r²SCAN gives AgTlSnCl6 in P312, #149 a cell volume per atom of 31 Å³ per atom. PBEsol gives CaRu2BGe2 in P4/mmm, #123 a cell volume per atom of 16 Å³ per atom. PBEsol gives LaYNb4Ru6 in I4/mmm, #139 a cell volume per atom of 17 Å³ per atom. rVV10 gives In2SrCl2Br2 in C2/m, #12 a cell volume per atom of 33 Å³ per atom.